First-principles data

monoclinic cobalt monogermanide (C2/m, No. 12), r2SCAN-relaxed structure, b < c < a by LAK => mean Fermi velocity 4.93 ×10⁵ m/s
SrPtIn2 (Cmcm), r2SCAN structure, axes a < c < b by LAK => mean Fermi velocity 7.01 ×10⁵ m/s
Pb2Pd (I4/mcm, No. 140), r2SCAN lattice parameters and atomic positions by GGA-PBEsol => mean Fermi velocity 8.06 ×10⁵ m/s
Ni2TiSn (Fm-3m), r2SCAN structure by r²SCAN (remark: the lattice has imaginary phonons at 295 K in one or more functionals) => mean Fermi velocity 3.72 ×10⁵ m/s
RhNb (Pmma, No. 51), r2SCAN-relaxed structure, b < c < a by LAK => mean Fermi velocity 4.99 ×10⁵ m/s
LiIrSn4 (I4/mcm), r2SCAN structure by r²SCAN => mean Fermi velocity 6.31 ×10⁵ m/s
fcc calcium, r2SCAN lattice parameters and atomic positions by LAK => mean Fermi velocity 5.88 ×10⁵ m/s
Tl3Lu5 (P63/mcm, No. 193), r2SCAN lattice parameters and atomic positions by r²SCAN => mean Fermi velocity 2.22 ×10⁵ m/s
SnHgSr (P63mc, No. 186), r2SCAN lattice parameters and atomic positions by HSE06 (remark: its Fermi surface is small, so slight doping could change this greatly) => mean Fermi velocity 6.65 ×10⁵ m/s
theta-Ni2Si (P63/mmc), r2SCAN structure by r²SCAN (remark: the lattice has imaginary phonons at 295 K in one or more functionals) => mean Fermi velocity 5.28 ×10⁵ m/s
post-perovskite IrNaO3, r2SCAN-optimized geometry with lattice parameters a < c < b by HSE06 => mean Fermi velocity 4.31 ×10⁵ m/s
Ca2Pt2In (C2/c), r2SCAN structure, axes b < c < a by LAK => mean Fermi velocity 5.29 ×10⁵ m/s
PbPd2Lu2 (P4/mbm, No. 127), r2SCAN lattice parameters and atomic positions by r²SCAN => mean Fermi velocity 6.76 ×10⁵ m/s
ReNbSi (P-62m, No. 189), r2SCAN lattice parameters and atomic positions by GGA-PBEsol => mean Fermi velocity 2.84 ×10⁵ m/s
Pd3Sr2P3 (Immm, No. 71), relaxed using the r2SCAN functional, a the shortest axis and c the longest by LAK => mean Fermi velocity 5.57 ×10⁵ m/s
Ti2PbC (P63/mmc), r2SCAN structure by LAK => mean Fermi velocity 5.32 ×10⁵ m/s
osmium disilicide (C2/m, No. 12), r2SCAN-relaxed structure, b < c < a by GGA-PBEsol (remark: it has a gap, or nearly one, in some functional, so may be no metal) => mean Fermi velocity 3.16 ×10⁵ m/s
LaNiSi (I41md), r2SCAN structure by GGA-PBEsol => mean Fermi velocity 2.97 ×10⁵ m/s
Ni6MgGe6 (P6/mmm, No. 191), r2SCAN lattice parameters and atomic positions by r²SCAN => mean Fermi velocity 4.18 ×10⁵ m/s
In2RhLa (Cmcm, No. 63), r2SCAN-optimized geometry with lattice parameters a < c < b by r²SCAN => mean Fermi velocity 5.73 ×10⁵ m/s
Sc3TlC (Pm-3m), r2SCAN structure by GGA-PBEsol (remark: its Fermi surface is small, so slight doping could change this greatly) => mean Fermi velocity 1.77 ×10⁵ m/s
NiAs-type IrSn (P63/mmc), r2SCAN structure by r2SCAN with spin–orbit coupling => mean Fermi velocity 8.47 ×10⁵ m/s
Cd2Ba (Imma, No. 74), relaxed using the r2SCAN functional, a the shortest axis and c the longest by LAK => mean Fermi velocity 5.04 ×10⁵ m/s
osmium monosilicide (Pm-3m, No. 221), r2SCAN lattice parameters and atomic positions by r²SCAN => mean Fermi velocity 12.6 ×10⁵ m/s
BiZr (Cmcm, No. 63), relaxed using the r2SCAN functional, a the shortest axis and c the longest by HSE06 => mean Fermi velocity 3.46 ×10⁵ m/s
OsZrGe (P-62m, No. 189), r2SCAN lattice parameters and atomic positions by GGA-PBEsol => mean Fermi velocity 4.97 ×10⁵ m/s
Os3LuB2 (P6/mmm, No. 191), r2SCAN lattice parameters and atomic positions by r2SCAN with spin–orbit coupling => mean Fermi velocity 4.08 ×10⁵ m/s
GaMgLa (P-62m, No. 189), r2SCAN lattice parameters and atomic positions by LAK => mean Fermi velocity 3.16 ×10⁵ m/s
LaCu2Ge2 (I4/mmm), r2SCAN structure by GGA-PBEsol => mean Fermi velocity 7.78 ×10⁵ m/s
monoclinic Nb6C5, relaxed using the r2SCAN functional, c the shortest axis and b the longest by HSE06 => mean Fermi velocity 5.48 ×10⁵ m/s
LuAl (Pbcm), r2SCAN structure, axes c < a < b by GGA-PBEsol => mean Fermi velocity 2.78 ×10⁵ m/s
hafnium diantimonide (P4/nmm, No. 129), r2SCAN lattice parameters and atomic positions by HSE06 => mean Fermi velocity 8.26 ×10⁵ m/s